Calculated properties

Formula & Case & Functional & Remark & Result \\
\hline
bare ($\bar{1}$11) surface of the monoclinic polymorph of HfO$_{2}$ & ordered monolayer of the sulfonic acid C6H6O3S (R-SO3H → RSO3* + H*, R = phenyl, H* on a surface anion) & BEEF-vdW on rev-vdW-DF2 geometries & not checked against measurements; a small difference, which magnifies errors & ΔE$_{rxn}$ per additional molecule for a coverage change from 2.29 to 4.58 nm⁻² (exothermic if negative) -0.9 eV \\
bare (110) face of tungsten & inhibitor layer of 1,3-dimethylimidazol-2-ylidene (bound by IMe → C5H7N2* + ½ H2), 1.48 nm² of surface per supercell & optB88-vdW//r2SCAN+rVV10 & r2SCAN+rVV10 missed its lab check on layers' densities and losses & differential adsorption reaction energy per molecule, 0 → 0.7 molecules/nm² (negative = exothermic) -2.80 eV; differential adsorption reaction energy per molecule, 0.7 → 1.3 molecules/nm² (negative = exothermic) -2.81 eV; differential adsorption reaction energy per molecule, 1.3 → 2 molecules/nm² (negative = exothermic) -2.04 eV; differential adsorption reaction energy per molecule, 2 → 2.7 molecules/nm² (negative = exothermic) -1.69 eV \\
hydroxylated α-quartz SiO$_{2}$(0001) (9.7 geminal silanols/nm²) & ordered monolayer of the silanetriol C11H26O4Si (O-H* + R-Si(OH)3 → O-Si(OH)2R* + H2O, R = 11-hydroxyundecyl) & r2SCAN+rVV10 on rev-vdW-DF2 geometries & not checked against measurements; the silanes aren't cross-linked; a small difference, which magnifies errors; at one density or more, includes a rearrangement of the surface & ΔE$_{rxn}$ per additional molecule for a coverage change from 3.25 to 4.87 nm⁻² (exothermic if negative) -1.7 eV \\
amorphous Al$_{2}$O$_{3}$ with 7.2 OH per 100 Å² of surface & inhibitor layer of benzotriazole (bound by benzotriazole + OH* → C6H4N3* + H2O), 1.11 nm² of surface per supercell & HSE06-D3(BJ)//r2SCAN+rVV10 & r2SCAN+rVV10 missed its lab check on layers' densities and losses; one patch of a glass that a learned potential made; the slab has a lower form & differential adsorption reaction energy per molecule, 0 → 0.9 molecules/nm² (negative = exothermic) -0.77 eV; differential adsorption reaction energy per molecule, 0.9 → 1.8 molecules/nm² (negative = exothermic) -0.58 eV; differential adsorption reaction energy per molecule, 1.8 → 2.7 molecules/nm² (negative = exothermic) -0.74 eV; differential adsorption reaction energy per molecule, 2.7 → 3.6 molecules/nm² (negative = exothermic) -0.25 eV; differential adsorption reaction energy per molecule, 3.6 → 4.5 molecules/nm² (negative = exothermic) 0.78 eV \\
Cu(100) (clean surface) & ordered monolayer of the amine C18H39N (R-NH2 → RNH2*, R = octadecyl) & BEEF-vdW on rev-vdW-DF2 geometries & not checked against measurements; a small difference, which magnifies errors; at one density or more, not every molecule is bonded to the surface & ΔE$_{rxn}$ per additional molecule for a coverage change from 4.51 to 5.26 nm⁻² (exothermic if negative) -1.4 eV \\
bare Mo(110) & inhibitor layer of pyridine (bound by pyridine → C5H4N* + ½ H2), 1.54 nm² cell & optB88-vdW//r2SCAN+rVV10 & r2SCAN+rVV10 missed its lab check on layers' densities and losses & differential adsorption reaction energy per molecule, 0 → 0.7 molecules/nm² (negative = exothermic) -2.10 eV; differential adsorption reaction energy per molecule, 0.7 → 1.3 molecules/nm² (negative = exothermic) -1.80 eV; differential adsorption reaction energy per molecule, 1.3 → 2 molecules/nm² (negative = exothermic) -1.74 eV; differential adsorption reaction energy per molecule, 2 → 2.6 molecules/nm² (negative = exothermic) -1.85 eV; differential adsorption reaction energy per molecule, 2.6 → 3.3 molecules/nm² (negative = exothermic) -2.01 eV; differential adsorption reaction energy per molecule, 3.3 → 3.9 molecules/nm² (negative = exothermic) -1.78 eV \\